When HF2⁻-mediated Ge–Si bond scission in the SiGe model cluster GeH2(OH)-SiH3 in water (direct mechanism with no adduct intermediate, 3 additional explicit waters, etchant concentration 1 mol/L) is calculated with r2SCAN-D4/SMD//B3LYP-D4 (remark: this method missed its lab check; ωB97M-V's barriers for Ge and SiGe are far above those from measured etch rates), the ΔG‡ at 25 °C (maximum rise in G from the reactants or any prior minimum) is 138.0 kJ/mol and the log10 of the Eyring rate constant per bond (s⁻¹) at 25 °C and 1 M etchant is -11.4.
We ran ωB97M-V/SMD//B3LYP-D4 on the cleavage of the Si–Si bond in the Si cluster model Si(SiH3)(OH)F-SiH3 by HF in water (associative alternative to the lowest reaction path identified, at 1 M etchant with 3 more explicit waters) (remark: this method missed its lab check) and found that its ΔG‡ at 25 °C (maximum rise in G from the reactants or any prior minimum) is 76.0 kJ/mol.
We ran r2SCAN on HSE06 geometries on a lanthanum-for-aluminum substitution in sapphire (aluminium oxide) (charge +2, spin 1, about C1 symmetry, nucleus: O with 3 Al at 1.87 to 1.95 Å, 1 O at 2.10 Å and 1 La at 2.23 Å, 2.1 Å from the atom with the most spin) and found that its electric quadrupole interaction constant eQV_zz/h of O-17 is -4.82 MHz and its integrated spin magnetization in the atom's Voronoi volume is 0.347 electrons.
When bis(ethylcyclopentadienyl)ruthenium adsorbed on a full inhibitor layer of acetic acid (bound by AcOH + OH* → C2H3O2* + H2O; 0.7 per nm²) on methylated a-SiO2 (SiOCH model) with 2.8 Si-CH3 and 1.4 OH per nm² (1.45 nm² slab cell, gas phase at 10 Pa) is calculated with transition-state theory on ωB97M-V//r2SCAN+rVV10 (remark: not checked against measurements; one patch of a glass that a learned potential made; the slab may have a lower form; with estimated vibrations), the log10 of the equilibrium fractional coverage of the molecular (non-dissociated) precursor state at 250 °C, ignoring its reactions is -7.6.
We ran B2GP-PLYP-D3(BJ)//ωB97X-D3(BJ) on the gas-phase dissociative ionization e⁻ + (SiMeCl2)2 → CH3SiCl2SiCl2CH2⁺ (rearranged) + H + 2 e⁻ (parent molecule: 1,1,2,2-tetrachloro-1,2-dimethyldisilane) (remark: not checked against measurements) and found that its thermochemical threshold at 0 K is 10.05 eV.
We ran PBE0-D3(BJ) on the gas-phase reaction LaCp2H → LaCp2 + H (remark: not checked against measurements) and found that its bond dissociation enthalpy (BDE) at 298 K is 274.4 kJ/mol and its ΔS(298 K, 1 bar) for the reaction is 95 J/(mol K).
We ran HSE06 on RhSn2 (I4/mcm) (r2SCAN structure) and found that its G/A (ballistic) across (001) is 0.436 ×10¹⁵ S/m², its G/A (ballistic) across (100) is 0.552 ×10¹⁵ S/m², its G/A (ballistic) across (110) is 0.523 ×10¹⁵ S/m², its G/A (ballistic) across (101) is 0.479 ×10¹⁵ S/m² and its G/A (ballistic) across (111) is 0.489 ×10¹⁵ S/m².
When the gas-phase reaction RhCp(CO)2 → RhCp(CO) + CO is calculated with a collision-limit estimate on CCSD(T)//PBE0-D3(BJ) with Lindemann falloff (remark: not checked against measurements; a ground state's spin is unsure), the log10 of an upper bound on the rate constant in s⁻¹ at 300 °C, in 100 Pa of N2 is -2.6.
We ran RPBE//rev-vdW-DF2 on the reaction Mo((CH3)3CN)2(N(CH3)2)2* + O* → Mo(CH3C(CH2)(CH3)N)((CH3)3CN)(N(CH3)2)2* + OH* on Mo(111) and found that its activation energy relative to the separately adsorbed reactants is 0.78 eV.
When gaseous AsCl2Br⁻ (doublet, anion of: bromodichloroarsine) is calculated with ωB97X-D3(BJ), the As Hirshfeld charge is 0.14 e, the lowest net atomic charge on Cl from Hirshfeld population analysis is -0.43 e, the most positive Cl net atomic charge by Hirshfeld partitioning is -0.21 e, the Br Hirshfeld charge is -0.50 e, the As Hirshfeld spin population is 0.80 and the min. Hirshfeld spin on one Cl atom is 0.06.
We ran transition-state theory on optB88-vdW//r2SCAN+rVV10 on butanoic acid adsorbed on clean W(110) surface (1.13 nm² slab cell, gas phase at 10 Pa) (remark: not checked against measurements; the adsorbed molecule has a nearly broken bond) and found that its log10 of the equilibrium fractional coverage of the molecular (non-dissociated) precursor state at 250 °C, ignoring its reactions is 0.0.
We ran B3LYP-D4/C-PCM on the aqueous Si(CH3)(OH)2-NHSiH3 + H3PO4 reaction (Si–N cleavage, SiCN cluster model) (with 3 extra explicit water molecules and 1 M etchant, via an associative route) (remark: this method missed its lab check; ωB97M-V's Si-N barriers are far below those from measured etch rates) and found that its ΔG(lower → upper point) at T = 25 °C using the barrier-determining pair from ωB97M-V is 41.9 kJ/mol.
When an isolated pair of neutral Fe and Mo atoms (lowest electronic state found) is calculated with scalar-relativistic r2SCAN, the excitation energy from the lowest to the next electron configuration found at 2 Å is 0.23 eV.
We ran RPBE on RuAl (CsCl structure) Σ3 (112)[1-10] STGB containing Ag substituted for Al (number of solute atoms per unit GB area = 1.15 nm⁻²) (remark: not checked against measurements; a lower, rearranged form isn't counted) and found that its segregation energy at the most favourable site relative to the corresponding bulk RuAl site, negative if bound is -0.59 eV.
When the gas-phase reaction TiMe3 → TiMe2 + Me is calculated with r2SCAN-D4//PBE0-D3(BJ), the bond dissociation enthalpy (BDE) at 298 K is 257.3 kJ/mol.
We ran a collision-limit estimate on PBE0-D3(BJ) on the gas-phase reaction BaI2 → BaI + I (remark: not checked against measurements) and found that its upper-bound log10 k(p→∞) at 200 °C, with k in s⁻¹ is -24.1, its upper-bound log10 k(p→∞) at 300 °C, with k in s⁻¹ is -17.2 and its upper-bound log10 k(p→∞) at 400 °C, with k in s⁻¹ is -12.4.
We ran BEEF-vdW on rescaled rev-vdW-DF2 geometries on Al in place of one Rh atom 4.3 Å below the Al/Rh-terminated RhAl(110) surface (remark: the same calculation in rev-vdW-DF2 missed its lab check on pure metals; run without spin, though it may be magnetic) and found that its Al-for-Rh substitution energy vs. solid aluminum and rhodium is 2.65 eV.
We ran RPA+rSE@PBEsol//r2SCAN+rVV10 on MeOH adsorbed on hydroxylated monoclinic ZrO2(-111), with 4.5 bridging OH per nm² (coverage 0.75 per nm², intact) (remark: not checked against measurements; a bond of the surface opens) and found that its adsorption energy (negative if bound) is -1.20 eV.
When an O vacancy in amorphous In-Zn oxide (In:Zn = 1:1) (Fermi level at the conduction band minimum, against ½O2) is calculated with HSE06 (remark: a learned potential made the glass; not checked against measurements), the formation energy standard deviation among defect sites, charge +2 is 0.66 eV.
When single Rh atom on freestanding h-BN monolayer with a 21.8° tilt grain boundary of pentagon-heptagon (5-7) pairs containing N-N bonds (at the site where it settles coming from above) is calculated with r2SCAN+rVV10 (remark: this method missed its lab check), the atom height above the monolayer mid-plane is 1.96 Å.
We ran r2SCAN+rVV10 on Pca2₁ ZrO2 with 6.25% Al on cation sites, compensated by vacancies on 1.56% of O sites ((001) film, biaxial strain ε = +1%, one Zr30Al2O63 quasirandom cell, lowest-lying unconstrained +P to −P path found, 32 f.u.) and found that its transition-state cell volume normalised by the number of cation sites is 34.19 Å³ and its calculated band gap E_g (at the transition state) is 4.00 eV.
We ran r2SCAN+rVV10 on tetragonal (P42/nmc) ZrO2 with Mg on 9.38% of the cation sites and compensating vacancies on 4.69% of the O sites (stress-free, one quasi-random Zr29Mg3O61 cell) (remark: not checked against measurements) and found that its smallest pseudocubic lattice constant is 5.070 Å, its intermediate pseudo-cubic cell parameter is 5.073 Å and its longest pseudocubic lattice parameter is 5.132 Å.
When a Si atom (bonded to 3 O at 1.61 to 1.72 Å; 1.4 Å from the defect's centre; 6.5 Å into the amorphous SiO2 from the interface) at an O vacancy (charge 0; 5.9 Å into the amorphous SiO2 from the interface) in a stack of amorphous Al2O3 film on amorphous SiO2 is calculated with HSE06 ΔSCF (remark: atoms' shifts narrowly missed their lab check; one small model of the interface; the frozen core made Si's shifts 12% too large in test molecules), the Si 2p binding energy shift relative to the average inside the defect-free amorphous SiO2 is -0.48 eV.
We ran harmonic transition-state theory on r2SCAN+rVV10//rev-vdW-DF2 on the reaction Al(C2H5)3Cl* + CoCl* → Al(C2H5)2Cl* + Co(C2H5)Cl* on Al/Co-terminated CoAl(110) (remark: the same calculation in rev-vdW-DF2 missed its lab check on barriers; the energy of spin polarization is rev-vdW-DF2's; the program warned about an electronic state; may be too high, as its change with spin is borrowed; the path may rise further; the barrier may be far too high, as the path may not begin at the reactant's lowest pose; only an estimate, as no saddle converged; the slab's lower magnetic state isn't used; further bonds break past the saddle) and found that its log10 of the forward reaction rate per site in s⁻¹ at unit coverages and 200 °C is -1.5, its log10 of the forward reaction rate per site in s⁻¹ at unit coverages and 300 °C is 1.4, its log10 of the forward reaction rate per site in s⁻¹ at unit coverages and 400 °C is 3.4 and its log₁₀(k_−1/s⁻¹), reverse step, per site with θ = 1 for each reacting adsorbate, T = 300 °C is -3.2.
When an inhibitor layer of butylphosphonic acid (bound by BuPO3H2 → PC4H10O3* + H*) on AlN(0001) slab in which three of every four top aluminum atoms carry NH2 and the fourth carries NH3 (1.00 nm² surface unit cell) is calculated with optB88-vdW//r2SCAN+rVV10 (remark: r2SCAN+rVV10 missed its lab check on layers' densities and losses; the polar slab has an unscreened field; this layer may not form), the stepwise reaction energy per added molecule for a coverage increase from 0 to 1 molecules/nm² is -1.66 eV, the stepwise reaction energy per added molecule for a coverage increase from 1 to 2 molecules/nm² is -1.94 eV, the stepwise reaction energy per added molecule for a coverage increase from 2 to 3 molecules/nm² is -1.71 eV, the stepwise reaction energy per added molecule for a coverage increase from 3 to 4 molecules/nm² is -1.78 eV and the stepwise reaction energy per added molecule for a coverage increase from 4 to 5 molecules/nm² is -0.65 eV.
When the vacancy-hydrogen pair (V_Si–H_i) in diamond cubic elemental silicon (charge -1, spin 1, about C3v symmetry, nucleus: Si with 4 Si at 2.36 Å, 3.95 Å from the atom with the most spin, mean of 3 alike) is calculated with r2SCAN on HSE06 geometries (remark: the ground state is unsure; the isotropic part lacks core polarization), the ²⁹Si isotropic hyperfine coupling constant is -10.6 MHz and the b(²⁹Si) (A∥ = a + 2b) is -1.56 MHz.
We ran r2SCAN+rVV10 on tetrakis(dimethylamido)hafnium adsorbed on a full inhibitor layer of 3-hexyne (bound by hexyne → C6H9* + H*; 2.6 per nm²), less one molecule per cell, on bare C54-TiSi2(001) (1.57 nm² cell) (remark: not checked against measurements; the slab has a lower form) and found that its adsorption energy for molecular (undissociated) adsorption, negative if favorable is -1.93 eV.
We ran rev-vdW-DF2 on a cluster of 3 Re atoms on graphene (best structure from the search, no reaction with the substrate) (remark: the same calculation in r2SCAN+rVV10 missed its lab check) and found that its energy gain per atom on clustering of isolated adatoms (positive if clustering is favorable) is 3.24 eV, its adatom detachment energy (one atom, final state an isolated adatom) is 4.32 eV, its E/atom above the bulk metal is 4.64 eV and its per-atom atomisation energy of the adsorbed cluster into gas-phase atoms, leaving the clean slab is 3.44 eV.
When the reaction MoCl5 → MoCl4* + Cl* at a full inhibitor layer of bis(dimethylamino)dimethylsilane (bound by SiMe2(NMe2)2 → SiC6H17N2* + ½ H2; 1.2 per nm²) on clean Pt(111) surface (1.67 nm² slab cell, gas phase at 10 Pa) is calculated with transition-state theory on rev-vdW-DF2//r2SCAN+rVV10 (remark: not checked against measurements; its electronic state is in doubt; the product can fall back, so it assumes a further step that takes 1 s; with estimated vibrations), the log10(r_net / s⁻¹) per site at 250 °C, competing reactions neglected is -0.2, the log10(r_net / s⁻¹) per site at 400 °C, competing reactions neglected is 0.0 and the log10(r_net / s⁻¹) per site at 550 °C, competing reactions neglected is 0.1.
We ran ωB97M-V/SMD//B3LYP-D4 with no outer waters on aqueous [SnF(H2O)3]⁺ (distorted seesaw, singlet) and found that its Sn IAO atomic charge is 1.26 e, its net charge on the F ligand from IAO population analysis is -0.70 e, its mean IAO charge of the aqua ligands is 0.15 e and its charge of the most positive hydrogen atom in the intrinsic atomic orbital basis is 0.439 e.
We ran ωB97X-D3(BJ) on gaseous AsS (name: arsenic monosulfide) and found that its E_ZPE is 0.039 eV and its vibrational frequency (harmonic) is 632 1/cm.
We ran HSE06 on intermetallic ZrPtGa (P-62c) (r2SCAN-optimized geometry) and found that its G/A (ballistic) across (0001) is 0.258 ×10¹⁵ S/m², its G/A (ballistic) across (10-10) is 0.111 ×10¹⁵ S/m², its G/A (ballistic) across (11-20) is 0.114 ×10¹⁵ S/m² and its G/A (ballistic) across (10-11) is 0.187 ×10¹⁵ S/m².